{"formula": "hexagonal thallium indium sulfide (TlInS₂)", "sg": "P6₃/mmc, #194", "xc": "r2SCAN+rVV10", "conduction-band effective mass [m_e]": 0.50}
{"formula": "monoclinic rubidium lead niobium oxide (RbPb₂Nb₃O₁₀)", "sg": "Pc, #7", "xc": "r2SCAN", "conduction-band effective mass [m_e]": 0.64}
{"formula": "tetragonal Zn₇Se₅Br₄", "sg": "I4̄m2, #119", "xc": "r2SCAN+rVV10", "conduction-band effective mass [m_e]": 0.22}
{"formula": "triclinic Ga₂GeO₅", "sg": "P1̄, #2", "xc": "r2SCAN", "conduction-band effective mass [m_e]": 0.30}